Computed values

bare wurtzite ZnO(10-10), N atom (in FN; bonded to F, and to O of the surface) of reacted NF3 (split into FN (on O) and 2 × F (on Zn)), coverage 0.75 per nm² by PBEsol ΔSCF on r2SCAN+rVV10 geometries (remark: its lab check passed, but had no case like this; other products may be lower; less sure, as electrons probably drifted into a level that the hole pulls down; functionals disagree widely) → core-level N 1s binding energy (from the vacuum level of the adsorbate-free surface, calibrated to one measured line) 407.60 eV
bare Ni(111) surface, ordered monolayer of the phosphonic acid C11H25O4P (R-PO(OH)2 → RPO3H* + ½ H2, R = 11-hydroxyundecyl), coverage 4.81 molecules nm⁻², 1 per surface cell by rev-vdW-DF2 (remark: not checked against measurements; uncertain by about 0.2 μB) → change in the ferromagnetic slab's spin moment on coating 0.2 μB per molecule
amorphous mixed oxide of indium, gallium and zinc in the atomic proportions 1:2:1, O atom (bonded to 2 In and 2 Ga; 3.36 Å from the defect) at an O vacancy with one H 3.9 Å away (charge -1; as H on metal; the missing O was bonded to 1 In and 2 Ga; the metals nearest to the vacant site are In at 1.4 Å, Ga at 1.7 Å, Zn at 2.2 Å, Ga at 2.8 Å and Zn at 3.6 Å) by DFT-r2SCAN (remark: such values missed their lab check; a learned potential made the glass; metals trap two of the electrons, and in HSE06 such forms are almost never as stable as charge +1) → quadrupole coupling C_Q of ¹⁷O 2.24 MHz, field-gradient asymmetry η 0.27
a free-standing (112) film of 8 cation layers cut from tetragonal (P42/nmc) Hf0.5Zr0.5O2, indexed on a 3.6 × 3.6 × 5.2 Å cell, Hf and Zr in alternate planes, at -1.5% biaxial strain, bare by PBEsol on r2SCAN+rVV10 geometries (remark: not checked against measurements) → magnitude of the difference between its faces' vacuum levels 0.00 eV
*CoH(PF<sub>3</sub>)<sub>4</sub> → *Co(PF<sub>3</sub>)<sub>4</sub> + *H over Co(0001) by rev-vdW-DF2 (remark: this method puts whole depositions too far uphill) → reaction energy (each species adsorbed separately) -0.72 eV
CH<sub>3</sub>CH<sub>2</sub>CH<sub>2</sub>CH<sub>3</sub> on Al/Cu-terminated η2-CuAl(001) (axis setting b < c < a) by r2SCAN+rVV10//rev-vdW-DF2 (remark: the same calculation in rev-vdW-DF2 missed its lab check on binding energies) → harmonic free energy of adsorption at 10 Pa (200 °C) 0.69 eV, harmonic free energy of adsorption at 10 Pa (300 °C) 0.91 eV, harmonic free energy of adsorption at 10 Pa (400 °C) 1.12 eV
purple gold (AuAl<sub>2</sub>) (space group Fm-3m, no. 225), free-standing (110) slab, 1.49 nm thick,, 7 atomic layers thick, [1-10] transport direction, T = 300 K by DFT-r2SCAN (remark: not checked against measurements) → ballistic conductance per width 13.2 G₀/nm, ballistic conductance per cross-sectional area 0.687 ×10¹⁵ S/m², ratio to the bulk's ballistic conductance per area 0.964, ratio to the bulk's conductivity (at the same constant relaxation time) 0.794
amorphous mixed oxide of indium, gallium and zinc in the atomic proportions 3:1:1, O atom (bonded to 2 In and 1 Zn; 3.60 Å from the defect) at an O vacancy holding one H (charge -1; as H on metal; the missing O was bonded to 2 In, 1 Ga and 1 Zn; nearest metals Zn at 2.0 Å, Ga at 2.1 Å, In at 2.3 Å, In at 2.5 Å and In at 3.2 Å) by LAK on r2SCAN geometries (remark: such values missed their lab check; a learned potential made the glass; it may ionize in a larger cell; metals trap two of the electrons, and in HSE06 such forms are almost never as stable as charge +1; the sign means little, as η is near 1) → quadrupole coupling C_Q of ¹⁷O -2.14 MHz
amorphous mixed oxide of indium, gallium and zinc in the atomic proportions 2:3:1, O atom (bonded to 1 In, 1 Ga and 1 Zn; 3.43 Å from the defect) at an O vacancy holding two H (charge 0; as two H on metals; the missing O was bonded to 2 In and 1 Ga; nearest metals Ga at 1.8 Å, In at 2.1 Å, In at 2.5 Å, Ga at 3.0 Å and Zn at 3.0 Å) by DFT-r2SCAN (remark: not checked against measurements; a learned potential made the glass; with the core hole its sign may differ) → initial-state O 1s binding-energy shift (relative to its element's mean in the defect-free film) -0.23 eV, initial-state O 1s binding-energy shift (relative to the same atom without the defect) -0.17 eV
layered hexagonal (held flat) AlN with Be on 12.5% of the cation sites and Ti on 12.5% of the cation sites, stress-free, one quasi-random Al36Be6Ti6N48 cell by r2SCAN+rVV10 → mean Bader charge of Al 2.52 e, mean Bader charge of Ti 2.06 e, mean Bader charge of Be 1.75 e, mean Bader charge of N -2.37 e
4H-silicon carbide, complex of a Mg-on-Si substitution and Si on the C site, 4H polytype, charge -1, spin 1/2, on the quasi-cubic site of C and the quasi-cubic site of Si, about C3v symmetry, nucleus: Mg with 4 C at 2.03 to 2.41 Å and 4 Si at 2.40 to 2.64 Å, part of the defect, 2.4 Å from the atom with the most spin by DD-PBE0 on HSE06 geometries → quadrupole coupling eQVzz/h of ²⁵Mg 19.9 MHz, net spin on the atom (in its Voronoi cell) 0.079 electrons
Si–O bond cleavage in Si(OH)<sub>3</sub>-OSi(OSiH<sub>3</sub>)<sub>3</sub> (a cluster model of SiO<sub>2</sub>) by HF together with H<sub>3</sub>O⁺ in aqueous solution, associative route in 1 M pre-associated etchant with 3 extra explicit solvent waters by ωB97M-V/C-PCM//B3LYP-D4 (remark: this method missed its lab check) → Gibbs energy barrier at 25 °C (largest rise from the reactants or any minimum reached first) 70.2 kJ/mol, log10 of the Eyring rate per bond in s⁻¹ (25 °C, 1 mol/L of preassociated etchant) 0.5
amorphous mixed oxide of indium, gallium and zinc in the atomic proportions 1:4:1, In atom (bonded to 5 O; to 6 O without the defect; 2.35 Å from the defect) at an O vacancy (charge +2; the missing O was bonded to 1 In, 2 Ga and 1 Zn; nearest metals Ga at 1.9 Å, Zn at 2.2 Å, In at 2.3 Å, Ga at 2.4 Å and Ga at 3.5 Å) by LAK on r2SCAN geometries (remark: such values missed their lab check, which had only other elements; a learned potential made the glass; includes a lasting rearrangement of the glass) → quadrupole coupling C_Q of ¹¹⁵In 91 MHz
the reaction MoO2Br2* + SiCl3* → MoO2Br* + SiBrCl3* on Mo/Si-terminated tetragonal MoSi2(110) by harmonic transition-state theory on r2SCAN+rVV10//rev-vdW-DF2 (remark: the same calculation in rev-vdW-DF2 missed its lab check on barriers) → log10 of the forward rate constant in s⁻¹ (200 °C, per site at unit coverages) 4.5, log10 of the forward rate constant in s⁻¹ (300 °C, per site at unit coverages) 6.0, log10 of the forward rate constant in s⁻¹ (400 °C, per site at unit coverages) 7.0, log10 of the backward rate constant in s⁻¹ (300 °C, per site at unit coverages) 10.5
GaAlSb2 (space group P-4m2), vanadium (V, which isn't a vacancy) on Ga's site, an ordered alloy by DFT-HSE06 (remark: this method missed its lab check on levels) → emission width at 300 K (hole capture at charge -1) 0.21 eV
clean W(110) surface, C atom (bonded to 2 C and N, and to W of the surface; C-C 1.42 to 1.46 Å, C-N 1.44 Å, C-surface W 2.43 Å) of intact adsorbed benzotriazole, adsorbate coverage of 0.88 per nm² by r2SCAN ΔSCF on r2SCAN+rVV10 geometries (remark: not checked against measurements) → core-level C 1s binding-energy shift (relative to C bonded to N and 2 C in gaseous benzotriazole, 1.36, 1.39 and 1.41 Å from its heavy neighbours, after adding the adsorbate-free surface's work function) -1.09 eV, initial-state part of the C 1s shift (relative to C bonded to N and 2 C in gaseous benzotriazole, 1.36, 1.39 and 1.41 Å from its heavy neighbours, after adding the adsorbate-free surface's work function) 1.95 eV, final-state (screening) part of the C 1s shift (relative to C bonded to N and 2 C in gaseous benzotriazole, 1.36, 1.39 and 1.41 Å from its heavy neighbours, after adding the adsorbate-free surface's work function) -3.04 eV
monoclinic hafnia, complex of a Zr-on-Hf substitution and a native O interstitial, charge +1, spin 1/2, about C1 symmetry, nucleus: Hf with 8 O at 2.04 to 2.78 Å, 2.78 Å from the atom with the most spin by r2SCAN on HSE06 geometries (remark: this charge is never the stable one; the isotropic part lacks core polarization) → isotropic ¹⁷⁷Hf hyperfine coupling a 5.50 MHz, axial ¹⁷⁷Hf hyperfine coupling b (A∥ = a + 2b) 1.98 MHz
β-silicon nitride, complex of a C-on-N substitution and Si on the N site, lowest-energy configuration for each charge state by DD-r2SCAN (remark: the pair may not be bound; its two charges lie on unlike sites or axes; not checked against measurements) → transition level above valence band (0/-2) 5.15 eV, pressure coefficient of the transition level's height above the valence band (0/-2) -8 meV/GPa, pressure coefficient of the transition level's depth below the conduction band (0/-2) 22 meV/GPa
near-interfacial V_O center in the Al<sub>2</sub>O<sub>3</sub> (amorphous)/β-Ga<sub>2</sub>O<sub>3</sub>(-201) stack, 1.4 Å deep in the a-Al<sub>2</sub>O<sub>3</sub> layer measured from interface 1, bonded to 3 Al by DFT-r2SCAN (remark: one site in one model; one charge is only metastable; a lower structure may be missing; the same calculation in HSE06 missed its lab check) → transition level above valence band of β-Ga2O3 (+2/+1) 3.21 eV
reaction ZrCl4(g) + 2 SiCl4(g) + 6 H2(g) → ZrSi2(s) + 12 HCl(g) by rev-vdW-DF2 (remark: this method missed its lab check, putting depositions too far uphill) → electronic reaction energy 9.38 eV, reaction free energy with each gas at 1 bar (200 °C) 7.16 eV, reaction free energy with each gas at 1 bar (300 °C) 6.69 eV, reaction free energy with each gas at 1 bar (400 °C) 6.23 eV
fluorinated beta-Ga<sub>2</sub>O<sub>3</sub>(010), 11.6 F/nm², ligand transfer F* + B(CH3)3 → CH3* + BF(CH3)2, which hands CH3 to a top Ga atom (originally bonded to 3 F and 2 O), periodic surface cell, 1.37 nm² in area by r2SCAN+rVV10 (remark: the surface is metastable, as it has a lower form) → zero-point correction to the activation barrier (from the adsorbed state) -0.01 eV, zero-point correction to the transition-state energy (relative to the separated reactants) 0.00 eV, zero-point correction to the adsorption energy before reaction 0.01 eV, zero-point correction to the reaction energy (from the separated reactants to the separated products) 0.02 eV
Tl-doped In<sub>2</sub>O<sub>3</sub> (Ia-3, 4.8×10²⁰ cm⁻³, 1.56% of In sites substituted), periodic array of neutral dopants, site beside 6 O, at the undoped r2SCAN lattice, a competing form, moved to the site beside 6 O, site symmetry -3 by DFT-r2SCAN (remark: not checked against measurements) → energy relative to the preferred form with site symmetry 2 0.06 eV, mean nearest-neighbor distance of Tl 2.261 Å, displacement of Tl from the lattice site 0.00 Å
aqueous cleavage of the Si-P bond of SiH2(OH)-PH2 (a cluster model of phosphorus-doped silicon) by HF2⁻ with NH4⁺, associative route in 1 M pre-associated etchant with 3 extra explicit solvent waters by DLPNO-CCSD(T)/CBS//B3LYP-D4 plus ωB97M-V/SMD solvation (remark: this method missed its lab check) → Gibbs energy barrier at 25 °C (largest rise from the reactants or any minimum reached first) 65.8 kJ/mol, log10 of the Eyring rate per bond in s⁻¹ (25 °C, 1 mol/L of preassociated etchant) 1.3
monoclinic zirconium dioxide, complex of a F-on-O substitution and a Ti-on-Zr substitution, charge +1, on the O site with 3 Zr at 2.05 to 2.16 Å, atom: F with 1 Ti at 2.14 Å, 2 Zr at 2.21 to 2.30 Å and 5 O at 2.48 to 2.75 Å, part of the defect by DFT-r2SCAN → Bader charge of F (ground state) -0.79 e